Q: What does revTPSS give for MoN4Zr4 [I4/m, No. 87] (+1.5% biaxial strain in the (001) plane)?
A: The computed band gap is 0.00 eV.

Task: estimate the PET-MAD-S 1.6 (machine-learned potential) result for Ag3AuIn8 [Ibam].
Answer: energy of formation -0.07 eV/atom

Q: What does GGA-PBEsol give for Ge2Pu [C2/c, No. 15] (+2.25% uniaxial strain along [001]) (remark: doubtful: the cells may differ in a second way, such as a distortion that only some of them made, so their differences needn't come from the stated change)?
A: The mean transverse strain is -0.825 %.

Q: What does GGA-PBEsol give for AuCa2IO2 [R-3m, No. 166] (+1.5% biaxial strain in the (10-10) plane, other dimensions held)?
A: The median energy of the optical transitions is 6.233 eV, the energy relative to the unstrained cell is 3.394 meV/atom and the mean in-plane stress, positive in tension is 1.866 GPa.

Q: What does WC give for B3Ru2 [P63/mmc, No. 194]?
A: The density of states within about 0.2 eV of the Fermi level is 0.204 states/eV per atom.

Task: estimate the LAK result for ordered PtRuGe0.5Si1.5 [Pm, No. 6] (on the lattice of Pt2Ni2GeSi3).
Answer: computed band gap 0.00 eV

Task: estimate the r²SCAN result for GePbTm3 [Pm-3m, No. 221].
Answer: net moment 0.97 μB/atom

Task: estimate the PET-OMat-S (machine-learned potential) result for Mo3S5Se [P3m1, No. 156] (remark: doubtful: it includes the strain energy of another functional's geometry).
Answer: energy of formation -0.84 eV/atom

Task: estimate the TPSS result for TiMoCN [R3m] (at 3 GPa).
Answer: density of states within about 0.2 eV of the Fermi level 0.386 states/eV per atom and mean Fermi velocity 5.328 10⁵ m/s

Q: What does HSEsol give for lutetium sulfide (Lu2S3) [Pnma, No. 62] (-2% uniaxial strain along [001])?
A: The computed smallest direct gap is 1.377 eV.

Task: estimate the AM05 result for CoNi6Zr [P4/mmm, No. 123].
Answer: net moment 0.44 μB/atom

Task: estimate the HSE result for AgAu2Sb [Pmmm] (remark: doubtful: it includes the strain energy of another functional's geometry).
Answer: energy of formation 0.11 eV/atom